Computed values

| Compound | Space group | Case | Functional | Remark | Result |
|---|---|---|---|---|---|
| Ga2 Ge1 Te1 | I-42d | - | optPBE-vdW | - | volume per atom 28.1 Å³/atom |
| Cl4 Hg1 Pb2 | C2/m | - | MACE-MPA-0 (machine-learned potential) | doubtful: it relaxed to a cell whose proportions differ from the given one's by over 8% | volume per atom 41.9 Å³/atom |
| A15 V3Ir | - | biaxially strained by +1.2% in the (111) plane | r2SCAN | - | min. optical phonon freq. at Γ (imag. as negative) 135.5 cm-1 |
| In3Al2AsN2P2 | Cm | - | vdW-DF-cx | - | formation enthalpy -0.33 eV per atom |